We ran r2SCAN+rVV10 on the reaction [C4H9N]H* + Ru(EtCp)2 → [C4H9N]Ru(EtCp)* + EtCpH (Ru(EtCp)2 = bis(ethylcyclopentadienyl)ruthenium) at a full inhibitor layer of butylamine (bound by BuNH2 → C4H10N* + ½ H2; 5.6 per nm²), less one molecule per cell, on TiN (100), bare (1.78 nm² cell) (remark: not checked against measurements; a lower path may exist; from a constrained structure, not a true saddle) and found that its transition-state energy referenced to the reactants at infinite separation is 5.48 eV and its barrier height measured from the adsorbed state is 6.37 eV.
We ran r2SCAN+rVV10 on the reaction [C6H6N]* + Ru(tmm)(CO)3 → [C6H6N]Ru(tmm)(CO)2* + CO (Ru(tmm)(CO)3 = tricarbonyl(trimethylenemethane)ruthenium) at a full inhibitor layer of aniline (bound by aniline + OH* → C6H6N* + H2O; 4.5 per nm²), less one molecule per cell, on amorphous Al2O3 with 7.2 OH/nm² (1.11 nm² cell) (remark: not checked against measurements; an unconfirmed saddle; one patch of a glass that a learned potential made; the slab has a lower form) and found that its transition-state energy referenced to the reactants at infinite separation is 1.27 eV and its barrier height measured from the adsorbed state is 1.79 eV.
When the reaction SiH3(NiPr2) → SiH2(NiPr2)* + H* (SiH3(NiPr2) = (diisopropylamino)silane) at a full inhibitor layer of (dimethylamino)trimethylsilane (bound by SiMe3(NMe2) → SiC5H14N* + ½ H2; 1.9 per nm²) on bare Ru(0001) (1.57 nm² cell) is calculated with rev-vdW-DF2//r2SCAN+rVV10 (remark: not checked against measurements; other bonds change too; the inhibitors move aside, over an unknown barrier), the transition-state energy referenced to the reactants at infinite separation is -2.08 eV and the energy change of reaction from isolated reactants to adsorbed products is -2.27 eV.
We ran r2SCAN+rVV10 on the reaction N-H* + Ru(tmm)(CO)3 → N-Ru(CO)3(tmm·H)* (Ru(tmm)(CO)3 = tricarbonyl(trimethylenemethane)ruthenium) at a full inhibitor layer of 2,2,6,6-tetramethyl-3,5-heptanedione (enol) (bound by Hthd + NH2* → C11H19O2* + NH3; 1.7 per nm²), less one molecule per cell, on a-Si3N4 surface bearing 4.3 NH2 groups and 4.3 NH groups per nm² (1.16 nm² cell) (remark: not checked against measurements; from a constrained structure, not a true saddle; its edge-sharing tetrahedra may be unusually reactive; one patch of a glass that a learned potential made; the reference layer relaxed to a lower form; the slab has a lower form; the true top may be higher) and found that its transition-state energy referenced to the reactants at infinite separation is 0.40 eV, its barrier height measured from the adsorbed state is 1.17 eV and its change in transition-state energy on inhibition, inhibited minus uninhibited, most favourable site on each surface is 0.02 eV.
When the reaction O-H* + HfCp(NMe2)3 → O-Hf(C5H5)(NMe2)2* + HNMe2 (HfCp(NMe2)3 = (cyclopentadienyl)tris(dimethylamido)hafnium) at a full inhibitor layer of bis(dimethylamino)dimethylsilane (bound by SiMe2(NMe2)2 + H* → SiC4H12N* + C2H7N; 2.1 per nm²) on amorphous SiO2 with 4.1 OH per nm² (1.45 nm² cell) is calculated with rev-vdW-DF2//r2SCAN+rVV10 (remark: not checked against measurements; an unconfirmed saddle; one patch of a glass that a learned potential made; the slab has a lower form), the transition-state energy referenced to the reactants at infinite separation is -0.04 eV, the barrier height measured from the adsorbed state is 0.69 eV and the change in transition-state energy on inhibition, inhibited minus uninhibited, most favourable site on each surface is 1.43 eV.
We ran optB88-vdW//r2SCAN+rVV10 on the reaction HfCl4 → HfCl3* + Cl* at a full inhibitor layer of 1,3-diisopropylimidazol-2-ylidene (bound by IiPr → C9H15N2* + ½ H2; 1.3 per nm²) on clean (110) surface of tungsten (1.48 nm² cell) (remark: not checked against measurements) and found that its transition-state energy referenced to the reactants at infinite separation is -2.12 eV, its barrier height measured from the adsorbed state is 0.03 eV, its change in transition-state energy on inhibition, inhibited minus uninhibited, most favourable site on each surface is 0.32 eV and its energy change of reaction from isolated reactants to adsorbed products is -2.29 eV.
We ran HSE06-D3(BJ)//r2SCAN+rVV10 on the reaction O-H* + Hf(MeCp)2Me(OMe) → O-Hf(MeCp)2(OMe)* + CH4 (Hf(MeCp)2Me(OMe) = methoxo(methyl)bis(methylcyclopentadienyl)hafnium) at a full inhibitor layer of trimethoxy(propyl)silane (bound by Si(nPr)(OMe)3 + H* → SiC5H13O2* + CH4O; 2.5 per nm²) on amorphous HfO2 with 6.7 OH per nm² (1.19 nm² cell) (remark: not checked against measurements; from a constrained structure, not a true saddle; one patch of a glass that a learned potential made) and found that its transition-state energy referenced to the reactants at infinite separation is 4.02 eV, its barrier height measured from the adsorbed state is 4.86 eV and its change in transition-state energy on inhibition, inhibited minus uninhibited, most favourable site on each surface is 4.68 eV.